the rhodium thallium tin sulfide Rh3TlSnS2 (R-3m, no. 166) was studied in r2SCAN shifted to the HSE06 gap with spin–orbit coupling, where its ordinary refractive index at 589 nm equals 2.60 and its refractive index n in the crystallographic c direction at λ = 589 nm equals 3.59.
the lithium platinum oxide Li2PtO3 (C2/m, no. 12) was studied in r2SCAN shifted to the HSE06 gap, where its refractive index along c* at a wavelength of 589 nm equals 2.21, its real part of the refractive index for E ∥ b at 589 nm equals 2.37 and its refractive index at 589 nm for light polarized along a equals 2.39.
Within r2SCAN+rVV10 shifted to the HSE06 gap, the thallium yttrium gallium bromide Tl2YGaBr6 (R3, no. 146) is found to have an ordinary refractive index at 589 nm of 2.17 and a refractive index n in the crystallographic c direction at λ = 589 nm of 2.09.
KThReN4 (P21/m) was studied in r2SCAN shifted to the HSE06 gap, where its refractive index along c* at a wavelength of 589 nm equals 2.13, its real part of the refractive index for E ∥ b at 589 nm equals 2.22 and its refractive index at 589 nm for light polarized along a equals 2.52.
Within r2SCAN shifted to the HSE06 gap, Ag8SeCl6 (R-3, no. 148) is found to have an ordinary refractive index at 589 nm of 2.42 and a refractive index n in the crystallographic c direction at λ = 589 nm of 2.52.
KNaPb2F6 (P21/c) was studied in r2SCAN shifted to the HSE06 gap, where its n (λ = 589 nm, E at 21° to c) equals 1.66, its real part of the refractive index for E ∥ b at 589 nm equals 1.69 and its principal refractive index at 589 nm (14° from a) equals 1.69.
the indium uranium bromide InUBr5 (C2/c, no. 15) was studied in r2SCAN+U shifted to the HSE06 gap, where its n (λ = 589 nm, E at 11° to c) equals 1.94, its real part of the refractive index for E ∥ b at 589 nm equals 2.05 and its principal refractive index at 589 nm (35° from a) equals 2.10.
Within r2SCAN shifted to the HSE06 gap, Dy3WO6(BO3) (P6_3, no. 173) is found to have an ordinary refractive index at 589 nm of 2.04 and a refractive index n in the crystallographic c direction at λ = 589 nm of 2.08.
Within r2SCAN+U+rVV10 shifted to the HSE06 gap, the rubidium indium titanium iodide Rb2InTiI6 (P-1, no. 2) is found to have a principal refractive index at 589 nm (31° from a) of 2.08, a refractive index at 589 nm for light polarized at 14° to b of 2.29 and a n (λ = 589 nm, E at 51° to c) of 2.65.
Within r2SCAN+rVV10 shifted to the HSE06 gap, C22H26CuF6N6O2Si (P-1, no. 2) is found to have a principal refractive index at 589 nm (42° from a) of 1.52, a principal refractive index at 589 nm (54° from a) of 1.80 and a n (λ = 589 nm, E at 33° to c) of 1.92.
SrCa(SO4)2 (P-3m1, no. 164) was studied in r2SCAN shifted to the HSE06 gap, where its ordinary refractive index at 589 nm equals 1.57 and its refractive index n in the crystallographic c direction at λ = 589 nm equals 1.59.
Within r2SCAN+U shifted to the HSE06 gap, Co2Mn3Fe(PO4)6 (P1, no. 1) is found to have a n (λ = 589 nm, E at 36° to c) of 2.03, a principal refractive index at 589 nm (35° from a) of 2.11 and a refractive index at 589 nm nearly normal to the ac plane of 2.17.
the thallium rhenium sulfide Tl2Re3S6 (C2/c, no. 15) was studied in r2SCAN shifted to the HSE06 gap, where its real part of the refractive index for E ∥ b at 589 nm equals 3.72, its principal refractive index at 589 nm (11° from a) equals 3.74 and its n (λ = 589 nm, E at 11° to c) equals 3.82.
the potassium platinum arsenide K2PtAs2 (Cmcm, no. 63) was studied in r2SCAN+rVV10 shifted to the HSE06 gap, where its refractive index at 589 nm for light polarized along a equals 3.68, its real part of the refractive index for E ∥ b at 589 nm equals 3.90 and its refractive index n in the crystallographic c direction at λ = 589 nm equals 4.68.
Within r2SCAN shifted to the HSE06 gap, Bi6TeO12 (R-3, no. 148) is found to have an ordinary refractive index at 589 nm of 2.36 and a refractive index n in the crystallographic c direction at λ = 589 nm of 2.45.
Within r2SCAN+rVV10 shifted to the HSE06 gap, the cesium sodium bismuth phosphide Cs4Na2BiP (P-6m2, no. 187) is found to have an ordinary refractive index at 589 nm of 3.06 and a refractive index n in the crystallographic c direction at λ = 589 nm of 3.28.